DFT results

Within r2SCAN ΔSCF on r2SCAN+rVV10 geometries, a Hf atom (in C8H21HfN2O; bonded to O and 2 N, and to 2 O of the surface) of the adsorbed product of the step O-Hf(NEt2)3* + H2O → O-Hf(NEt2)2(OH)* + HNEt2 (earlier: Hf(NEt2)4 binds at O-H and loses NEt2 as HNEt2) on low-cristobalite SiO2 (101) facet terminated by single silanols at 4.9/nm² (adsorbed at an areal density of 0.61/nm²) (remark: not checked against measurements; the product may have lower forms; less sure for a transition metal in a compound) is found to have a core-level Hf 4f7/2 binding-energy shift (relative to Hf bonded to 4 N in gaseous Hf(NEt2)4) of 1.04 eV, an initial-state part of the Hf 4f7/2 shift (relative to Hf bonded to 4 N in gaseous Hf(NEt2)4) of 1.26 eV and a final-state (screening) part of the Hf 4f7/2 shift (relative to Hf bonded to 4 N in gaseous Hf(NEt2)4) of -0.22 eV. Within PBEsol ΔSCF on r2SCAN+rVV10 geometries, a surface Hf atom (bonded to 6 O and H; 1.6 Å below the adsorbate-free surface's top heavy atom) beside the adsorbed product of the step O-Hf(NEtMe)3* → O-HfH(NEtMe)2* + MeN=CHMe (earlier: Hf(NEtMe)4 binds at O-H and loses NEtMe as HNEtMe) on hydroxylated m-HfO2(-111) with terminal and bridging OH coverages of 2.3 and 2.3 nm⁻² (adsorbed at an areal density of 0.76/nm²) (remark: its lab check passed, but had no case like this; the product may have lower forms; less sure for a transition metal in a compound) is found to have a Hf 4f7/2 core-level shift with respect to the substrate line of -0.05 eV. A Hf atom (bonded to 4 I, and to N of the surface) of intact adsorbed HfI4 on clean TiN(100) (adsorbed at an areal density of 0.86/nm²) was studied in PBEsol ΔSCF on r2SCAN+rVV10 geometries (remark: not checked against measurements; less sure for a transition metal in a compound), where its hafnium 4f7/2 core-electron binding energy shift (ΔCEBE) from Hf bonded to 4 I in gaseous HfI4, after addition of the work function of the surface without adsorbate equals -4.55 eV. A Hf atom (in C6H18HfN3; bonded to 3 N, and to O of the surface) of the adsorbed product of the step O-H* + Hf(NMe2)4 → O-Hf(NMe2)3* + HNMe2 on Si0.5Ge0.5(100) surface with OH bound to the Si atom and H to the Ge atom of each dimer, on alternating sides of the row (adsorbed at an areal density of 0.82/nm²) was studied in HSE06 ΔSCF on r2SCAN+rVV10 geometries (remark: not checked against measurements; one random arrangement of the alloy; the product may have lower forms; less sure for a transition metal in a compound), where its Hf 4f7/2 core-level shift referenced to Hf bound to 4 N in gaseous TDMAH equals -0.46 eV. A Hf atom (in Cl3Hf; bonded to 3 Cl, and to 3 N of the surface) of the adsorbed product of the step N-H* + HfCl4 → N-HfCl3* + HCl on amorphous Si3N4 surface with 4.3 NH2 and 4.3 NH groups per nm² (adsorbed at an areal density of 0.86/nm²) was studied in HSE06 ΔSCF on r2SCAN+rVV10 geometries (remark: not checked against measurements; one small patch, and a learned potential made the glass; the surface is metastable, as it has a lower form; the product may have lower forms; less sure, as electrons probably drifted into a level that the hole pulls down; less sure for a transition metal in a compound), where its Hf 4f7/2 chemical shift referenced to the hafnium atom bonded to 4 Cl in the free HfCl4 molecule equals -3.44 eV.